Calculated properties

Formula & Case & Theory & Distance from the W atom to its nearest neighbour, C (charge +3) [Å] & Displacement of the W atom from the lattice site (charge +3) [Å] & Distance from the W atom to its nearest neighbour, C (charge +2) [Å] & Displacement of the W atom from the lattice site (charge +2) [Å] & Distance from the W atom to its nearest neighbour, Si (charge +1) [Å] & Displacement of the W atom from the lattice site (charge +1) [Å] \\
\hline
4H-SiC & tungsten atom occupying a carbon lattice site (WC), at the 2b Wyckoff position with 4 Si nearest neighbours, average distance 1.88 Å & HSE & 2.16 & 1.60 & 2.21 & 1.54 & 2.22 & 1.10 \\